Calculated properties

| Compound | System | Method | Remark | Work function with the adsorbate [eV] |
|---|---|---|---|---|
| pristine Mo(110) | intact adsorbed 1,3-dimethylimidazol-2-ylidene, surface coverage 0.89 nm⁻² | r2SCAN on r2SCAN+rVV10 geometries | - | 3.44 |
| pristine Co(0001) | adsorbed product of the step MoCl4* → MoCl3* + Cl* (earlier: MoCl5 dissociates at its bond to Cl), surface coverage 1.19 nm⁻² | r2SCAN on r2SCAN+rVV10 geometries | the product may have lower forms | 5.04 |
| Ru(0001)-(2×2) with 0.25 ML of O in hcp sites | intact adsorbed 3-hexyne, surface coverage 0.99 nm⁻² | r2SCAN on r2SCAN+rVV10 geometries | - | 4.14 |
| Ir(111)-(2×2) with 0.25 ML of O in fcc sites | reacted COS (split into CO (on Ir) and S (on Ir)), surface coverage 0.98 nm⁻² | r2SCAN on r2SCAN+rVV10 geometries | other products may be lower | 5.68 |
| pristine Cu(111) | intact adsorbed ZnCl2, surface coverage 1.14 nm⁻² | r2SCAN on r2SCAN+rVV10 geometries | at best metastable, as a reacted form is lower | 5.14 |
| TiN(111) covered by 2/3 ML O + 1/3 ML OH, both on the N sites that continue the bulk lattice | adsorbed product of the step O-H* + HfCl4 → O-HfCl3* + HCl, surface coverage 1.08 nm⁻² | r2SCAN on r2SCAN+rVV10 geometries | an idealized termination; the product may have lower forms | 5.54 |
| bare Rh(111) | intact adsorbed SiMe3Cl, coverage 1.01 per nm² | r2SCAN on r2SCAN+rVV10 geometries | at best metastable, as a reacted form is lower | 3.93 |
| bare (110) face of RuAl | intact adsorbed HfI4, surface coverage 1.00 nm⁻² | r2SCAN on r2SCAN+rVV10 geometries | partly dissociated, with a bond stretched by over 18% | 4.22 |